ωB97X-D3(BJ) run on insertion reaction Ga(CH3)3 + SiHCl → Ga(SiHClCH3)(CH3)2 in the gas phase finished: Ga Hirshfeld charge (product) = 0.42 e, Si Hirshfeld charge (product) = 0.20 e